Calculated properties

## wurtzite copper(I) hydride
HSE results
computed minimum vertical gap between the valence and conduction bands: 2.43 eV

## KLiZnO2 (I-4m2)
HSE results
computed minimum vertical gap between the valence and conduction bands: 4.05 eV

## RhTeBr (C2/m)
HSE results
computed minimum vertical gap between the valence and conduction bands: 1.49 eV

## H₄K₂Mg (I4/mmm, no. 139)
HSE results
computed minimum vertical gap between the valence and conduction bands: 4.92 eV

## Sc2(CN2)3 (C2/m)
HSE results
computed minimum vertical gap between the valence and conduction bands: 4.36 eV

## RbYS2 (R-3m)
HSE results
computed minimum vertical gap between the valence and conduction bands: 4.02 eV

## CMgZn (F4̄3m, no. 216)
HSE results
computed minimum vertical gap between the valence and conduction bands: 1.56 eV

## C₂O₂Tl (C2/m, no. 12)
r²SCAN results
computed minimum vertical gap between the valence and conduction bands: 1.80 eV

## TlAsTe2 (R-3m)
HSE results
computed minimum vertical gap between the valence and conduction bands: 0.63 eV

## NaBaNiH3 (P63/mmc)
HSE results
computed minimum vertical gap between the valence and conduction bands: 2.40 eV

## Lu₂S₄Zn (Fd3̄m, no. 227)
HSE results
computed minimum vertical gap between the valence and conduction bands: 1.72 eV
theoretical density: 5.67 g/cm3
energy above the lowest-energy combination of other phases: 24 meV per atom
measured: Lu2S4Zn (olivine type, Pnma): band gap 3.7 eV

## NaY(TeO3)2 (P21/c)
HSE results
computed minimum vertical gap between the valence and conduction bands: 4.78 eV